{"formula": "α-NaVO3", "case": "(110) surface plane, slab thickness = 13.8 Å", "xc": "DFT-PBEsol", "ionization energy [eV]": 6.92}
{"formula": "CaTlSCl", "sg": "R3m", "case": "two-dimensional structure, 1-layer slab", "xc": "rev-vdW-DF2", "remark": "doubtful", "ionization energy [eV]": 7.17}
{"formula": "RbZnI3", "sg": "C2/m", "case": "(001) surface, 17.5 Å film", "xc": "EV93", "ionization energy [eV]": 5.68}
{"formula": "Bi2In2Sb2Te9", "sg": "C2/m", "case": "two-dimensional structure, 2 layers thick", "xc": "DFT (LDA)", "ionization energy [eV]": 5.28}